DFT results

Ni4CuAgAl2 (Cmmm)
functional: GGA-PBEsol
formation energy: -0.30 eV/atom